We ran r2SCAN meta-GGA on a V_Cu^{0} center in Cu2GeTe2S (space group Imm2) and found that its change of the net moment by a vacancy is 0.00 μB.